First-principles data

We ran hybrid DFT (HSE06) on AsMg₂PRb₂ [Amm2, orthorhombic] and found that its computed least direct gap is 1.73 eV.
When KP5 [Imm2] is calculated with DFT (r2SCAN), the formation energy is -0.20 eV per atom.
We ran DFT (r2SCAN) on OsPSb [P2₁/c, monoclinic] and found that its formation energy is -0.26 eV per atom.
We ran DFT (r2SCAN) on MnReSi [P-62m, hexagonal] and found that its net magnetic moment is 0.00 μB per atom.
We ran DFT-PBE on yttrium indium oxide (YInO₃) [P6₃/mmc, hexagonal] and found that its density is 5.76 g/cm³, its energy above competing phases is 28 meV/atom and its cohesive energy is 5.71 eV/atom.
We ran r2SCAN+U on AgCr₂O₇ [Cmcm, orthorhombic] and found that its volume is 17.3 Å³ per atom.
When B₂CY [R-3m, rhombohedral] is calculated with DFT (r2SCAN), the computed band gap is 0.00 eV.
We ran DFT-PBE on Li3OCl [Pm-3m] and found that its formation energy is -1.83 eV per atom.
We ran r2SCAN+D3 on LaOBr [P4/nmm] and found that its formation energy is -3.33 eV per atom.
We ran r2SCAN+U on Ca₄NiO₅ [C2/m, monoclinic] and found that its formation energy is -2.82 eV per atom.
We ran DFT-PBE on LiBaSb [Pnma] and found that its formation energy is -0.96 eV per atom.
When GaOCl [Pnnm] is calculated with hybrid DFT (HSE06), the computed least direct gap is 3.35 eV.
When LuNi₃Pb₃Sc₂ [Amm2, orthorhombic] is calculated with DFT (r2SCAN), the net magnetic moment is 0.00 μB per atom.
When matlockite-type SrBrF [P4/nmm] is calculated with DFT (r2SCAN), the formation energy is -3.40 eV per atom.
We ran r2SCAN+rVV10 on GeTa4Te4 [Ibam] and found that its formation energy is -0.41 eV per atom.
We ran DFT-PBE on IrPTe [P213] and found that its volume is 18.8 Å³ per atom.